Crystal  Space group  Case  Theory  Remark  Result
the reaction Al(hfac)(CH3)2* → Al(hfac)(CH3)* + CH3* on Al/Cu-terminated θ-CuAl2(101)  -  hfac: hexafluoroacetylacetonate  rev-vdW-DF2  this method puts whole depositions too far uphill  ΔrE for separately adsorbed species -0.34 eV
Os-Al compound OsAl  Pm-3m  free-standing (111) slab, 0.43 nm thick,, 5 atomic layers, Al-terminated on both sides, T = 300 K, transport along [1-21]  RPBE on rescaled r²SCAN geometries  not checked against measurements; functionals differ widely on its moments  ballistic conductance divided by width (Gb/W) 5.79 G₀/nm; conductance per unit cross-section in the ballistic limit 1.02 ×10¹⁵ S/m²; conductance per unit cross section relative to bulk in the ballistic limit 0.764; CRTA conductivity divided by the bulk value at identical τ 0.489
near-interfacial C_i defect in an a-Al2O3/a-InGaZn4O7 stack  -  3.5 Å into the amorphous InGaZn4O7 from interface 2, bonded to 3 O at charge +4, bonded to 1 In + 2 O at charge +2  r2SCAN  one site in one model; the glass itself may hold the carrier; includes a wider rearrangement of the stack; not converged with the cell's size; the same calculation in HSE06 missed its lab check  E(+4/+2) − EV, with EV of amorphous InGaZn4O7 0.94 eV
V_O–H complex near the o-Hf0.5Zr0.5O2(100)/a-Al2O3 interface  -  at a depth of 0.0 Å in amorphous Al2O3 from interface 1  r2SCAN  one site in one model; a lower structure may be missing; the passivant doesn't stay bonded at the defect; its depth differs with its charge; not checked against measurements  binding energy of H relative to a free H atom (positive if bound), charge state +2 before and after binding 1.22 eV; binding energy (positive if bound) relative to a free H atom (Fermi level at the VBM of orthorhombic Hf0.5Zr0.5O2) 5.09 eV; binding energy (positive if bound) relative to a free H atom (Fermi level at mid-gap of orthorhombic Hf0.5Zr0.5O2) 2.87 eV
bare cubic TaN(100), distorted  -  Mo atom (bonded to O and 4 Cl, and to N and Ta of the surface) of intact adsorbed MoOCl4, coverage 0.65 per nm²  PBEsol ΔSCF on r²SCAN+rVV10 geometries  not checked against measurements; the thin slab distorts; the surface is metastable, as it has a lower form; partly dissociated, with a bond stretched by over 18%; the slab is probably too thin, so it may be 0.4 eV off; at best metastable, as a reacted form is lower; less sure for a transition metal in a compound  Mo 3d5/2 CLS after adding the surface's pre-adsorption work function (ref. Mo bonded to O and 4 Cl in MoOCl4 gas) -7.66 eV
alumina  R-3c  brittle cleavage parallel to the (01-11) crystallographic plane, corundum-type structure, a corrugated cut whose sides interlock by 0.44 Å, with O outermost on both sides  r2SCAN  this cut was chosen for its relaxed work, and a flat one may break fewer bonds; on a k-mesh that may miss the band edges  theoretical band gap at large rigid separation 1.03 eV
gaseous Cu(Me-amd)2  -  name: bis(N,N'-dimethylacetamidinato)copper  B2GP-PLYP-D3(BJ)//ωB97X-D3(BJ)  not checked against measurements  vertical IE 7.09 eV; vertical detachment energy (VDE) of the structurally rearranged anion 3.03 eV
H2 adsorbed on amorphous HfO2 with 6.7 F per nm²  -  associative (non-dissociative) adsorption at 0.84 nm⁻²  r²SCAN+rVV10  one small patch, and a learned potential made the glass; the surface is metastable, as it has a lower form  sum of the net atomic Bader charges over the adsorbate 0.03 e; VL shift upon adsorption -0.14 eV
β-gallium oxide  -  Cd(Ga) center, charge +1, spin 1, on the Ga site with 6 O at a mean 2.00 Å, about Cs symmetry, nucleus: O with 2 Ga at 1.83 Å and 1 Cd at 2.06 Å, 3.14 Å from the atom with the most spin  HSE06  -  p-projected spin magnetization within the atom's PAW sphere 0.137 electrons
pristine m-ZrO2(-111)  -  ordered monolayer of the carboxylic acid C12H24O3 (R-COOH → RCOO* + H*, R = 11-hydroxyundecyl, H* on a surface anion)  r²SCAN+rVV10 on rev-vdW-DF2 geometries  not checked against measurements; a small difference, which magnifies errors  grafting energy per additional molecule between grafting densities of 2.25 and 4.51 nm⁻² (negative = favourable) -2.8 eV
β-Si3N4(10-10) with surface densities of 4.5 nm⁻² for NH2 and 4.5 nm⁻² for NH  -  band of the antisymmetric Si-N stretch of NH bonded to two Si (one mode per cell) at the reacting site after the step N-H* + SiMe3(NMe2) → N-SiMe3* + HNMe2, cell area 1.3 nm²  PBEsol  not checked against measurements; the product may have lower forms; rough, from few k-points  in-plane infrared intensity Ix + Iy per cell 21 km/mol
H3PO4-mediated Si–O bond hydrolysis in Si(OSiH3)(OH)2–OH (SiO2 cluster model) in water  -  plus 3 explicit H2O, etchant conc. 1 M, proceeding associatively on a path other than the lowest found  r²SCAN-D4/SMD//B3LYP-D4  this method missed its lab check; the vibrations don't confirm a saddle  Gibbs free energy barrier at 25 °C (largest rise from the reactants or any preceding minimum) 71.5 kJ/mol
hydroxylated hexagonal La2O3(0001) surface at a coverage of 10.0 OH nm⁻²  -  Al atom (in C2H5Al; bonded to C, and to 3 O of the surface) of the adsorbed product of the step O-H* + O-AlEt2* → (O)2AlEt* + C2H6 (earlier: AlEt3 monomer binds at O-H and loses Et as C2H6), coverage = 0.83/nm2  PBEsol ΔSCF on r²SCAN+rVV10 geometries  not checked against measurements; one of several forms of this termination; the surface is metastable, as it has a lower form; the product may have lower forms; a little less sure, as it converged slowly  shift in Al 2p3/2 binding energy from that of Al bonded to 3 C in triethylaluminium vapour -2.86 eV
breaking of the Si-Ge bond in a cluster model of SiGe, SiH(OH)2-GeH3, on reaction with NH2O⁻ in the aqueous phase  -  3 added explicit waters, c(etchant) = 1 mol/L, along the associative path  LC-ωPBE-D3(BJ)/SMD//B3LYP-D4  this method missed its lab check  Gibbs energy ΔG of the post-reactive complex relative to the reactants at infinite separation (25 °C) -98.2 kJ/mol
vacancy-compensated Al-doped Pca2₁ HfO2, Al on 12.5% of cation sites and vacancies on 3.12% of O sites  -  film orientation (111), biaxial strain 0%, one Hf28Al4O62 SQS, switching path: uniform, via Pbcm, oxygen through the cation planes  PBEsol  not checked against measurements; a more distorted form of the stress-free polar phase is lower  ferroelectric switching barrier 175.5 meV per formula unit; energy of the switched state relative to the initial state, with the dopant sites unchanged 17.8 meV per formula unit; Psp (half the switching charge along c) 82.9 μC/cm²
rutile GeO2  P42/mnm  interstitial Ti  r²SCAN with HSE06 band edges  a lower state may be missing; less sure for a partly filled d or f shell; an unsure finite-size correction; the host's gap may be too narrow  transition level (2+/4+) above Ev 2.28 eV; transition level (2+/4+) below Ec 1.48 eV